The point defect Sn(Ti) in C54 titanium disilicide (1 out of 12) was studied in DFT (PBEsol), where its density of states within about 0.4 eV of the Fermi energy equals 0.383 states/eV per atom.
The neutral point defect In(Ir) in BaIrPdIn2 (P4/nmm) (30-atom supercell, referenced to the pure elements) was studied in DFT (r2SCAN), where its formation energy E_f equals -0.1 eV.